DFT results

A Zn atom (bonded to 4 O at 1.96 to 2.11 Å) in amorphous InGaZnO4 (defect-free, quenched sample 2) was studied in r²SCAN with semicore states (remark: such values missed their lab check; a learned potential made the glass), where its quadrupole coupling C_Q of ⁶⁷Zn equals 18.4 MHz.
Within r²SCAN, a Zn atom (bonded to 4 O at 1.91 to 2.07 Å) in amorphous In-Zn-O with In:Zn = 1:3 (sample 1, generated by quenching, no defect introduced) (remark: such values missed their lab check; a learned potential made the glass) is found to have a quadrupole coupling C_Q of ⁶⁷Zn of 16.8 MHz and a field-gradient asymmetry η of 0.50.
Within HSE06 on r²SCAN geometries, a Zn atom (bonded to 3 O; to 4 O without the defect; 1.77 Å from the defect) at an O vacancy (charge 0; the missing O was bonded to 1 In, 1 Ga and 1 Zn; nearest metals In at 1.1 Å, Zn at 1.8 Å, Ga at 2.9 Å, Zn at 3.1 Å and Zn at 3.3 Å) in amorphous In-Ga-Zn-O (In:Ga:Zn = 1:1:4) (remark: such values missed their lab check; a learned potential made the glass) is found to have a quadrupole coupling C_Q of ⁶⁷Zn of 22.0 MHz.